Simulation summary

According to DFT-r2SCAN, an In atom (bonded to 6 O; 3.28 Å from the defect) at an O vacancy with one H 2.7 Å away (charge -1; as H on metal; the missing O was bonded to 1 In, 1 Ga and 1 Zn; the metals nearest to the vacant site are Ga at 1.6 Å, Zn at 1.7 Å, In at 2.3 Å, Zn at 3.2 Å and Zn at 3.7 Å) in amorphous oxide with a metal composition of In:Ga:Zn = 5:1:6 (remark: not checked against measurements; a learned potential made the glass; it may ionize in a larger cell; metals trap two of the electrons, and in HSE06 such forms are almost never as stable as charge +1; without the cell's charged background, about 0.2 eV higher per unit of positive charge; with the core hole its sign may differ) has an initial-state In 1s binding-energy shift (relative to its element's mean in the defect-free film) of -0.04 eV and an initial-state In 1s binding-energy shift (relative to the same atom without the defect) of 0.02 eV.
According to r²SCAN+rVV10//rev-vdW-DF2, the reaction Co(acac)3* → Co(acac)2* + acac* on Si-terminated CoSi2(111) precovered with 6.1 H per nm² (1.49 nm² cell, acac: acetylacetonate) (remark: the same calculation in rev-vdW-DF2 missed its lab check on clean surfaces' barriers; DFT didn't follow the whole path) has an activation barrier from the adsorbed reactant of 1.18 eV and an energy of the transition state relative to the gas-phase reactant of 0.18 eV.
At the rev-vdW-DF2 level, the band of the bend of CH bonded to two C and Co (the 6th highest in wavenumber of 6 such; 4 modes per cell) at the reacting site after the step CoCp(CO)2 → Co(C5H5)(CO)* + CO* on clean Ir(111) surface (A_cell = 1.0 nm²) (remark: such values missed their lab check in r2SCAN+rVV10; the product may have lower forms) shows a harmonic wavenumber (intensity-weighted mean) of 826 cm-1.
According to ωB97X-D3(BJ), the reactant complex of the gas-phase oxidative addition Ir(Me-amd)(CO)2 + CH3CH2I → Ir(Me-amd)(C2H5)I(CO)2 (singlet; Me-amd: N,N'-dimethylacetamidinate) has a C-I distance (bond that the reaction breaks) of 2.13 Å, a C-I Mayer bond order (bond that the reaction breaks) of 1.02, a Ir-C distance (bond that the reaction forms) of 3.73 Å, a Ir-C Mayer bond order (bond that the reaction forms) of 0.00, a Ir-I distance (bond that the reaction forms) of 4.96 Å and a Ir-I Mayer bond order (bond that the reaction forms) of 0.00.